DFT results

Within PBE, monoclinic Ni3Sn3In intermetallic (space group Cm) is found to have a formation energy of -0.20 eV/atom.
Within WC, orthorhombic ZrGe3O8 (space group C222) (remark: doubtful: it includes the strain energy of another functional's geometry) is found to have a formation energy of -2.02 eV/atom.
AsNbO4 (space group Pnna) was studied in PBE, where its formation energy equals -2.01 eV/atom.
La6MgInC2 (space group P4/mmm) was studied in PBEsol, where its formation energy equals -0.18 eV/atom.
Within SevenNet-l3i5 (machine-learned potential), trigonal Ti3Fe6Sn2C (titanium iron tin carbide) (space group P-3m1) is found to have a formation energy of -0.07 eV/atom.
Within PET-OMAD-S (machine-learned potential), monoclinic ordered Ge0.5Si0.5SSe (space group C2) (ordered C2 structure with 50% unlike-atom pairs) is found to have a formation energy of -0.41 eV/atom.
trigonal LaTiY2O6 (lanthanum titanium yttrium oxide) (space group P3m1) was studied in PBE, where its formation energy equals -3.20 eV/atom.
rhombohedral Ta4Nb2Ni7 intermetallic (space group R-3m) was studied in PBE, where its formation energy equals -0.26 eV/atom.
trigonal HfW2MoN4 (hafnium tungsten molybdenum nitride) (space group P3m1) was studied in PET-MAD-S 1.6 (machine-learned potential), where its formation energy equals -0.62 eV/atom.
orthorhombic MnFe2Au intermetallic (space group Pmm2) was studied in LDA (remark: not the ground state; doubtful: it includes the strain energy of another functional's geometry), where its formation energy equals 0.30 eV/atom.
Within PBE, monoclinic HfNbO4 (hafnium niobium oxide) (space group P21) is found to have a formation energy of -3.00 eV/atom.
Within PBEsol, orthorhombic KLaZr2O6 (potassium lanthanum zirconium oxide) (space group Amm2) is found to have a formation energy of -3.31 eV/atom.
Within PBE, trigonal Ti3Nb3Al2C4 (titanium niobium aluminum carbide) (space group P3m1) is found to have a formation energy of -0.75 eV/atom.
monoclinic Ti2IrNiSi4 (titanium iridium nickel silicide) (space group Pm) was studied in r²SCAN+rVV10 (remark: doubtful: it includes the strain energy of another functional's geometry), where its formation energy equals -0.48 eV/atom.
monoclinic ordered CuInS0.5Se1.5 (space group C2) was studied in PET-MAD-S 1.6 (machine-learned potential), where its formation energy equals -0.58 eV/atom.
Within PBEsol, hexagonal Ta2VN3 (tantalum vanadium nitride) (space group P-6) is found to have a formation energy of -1.26 eV/atom.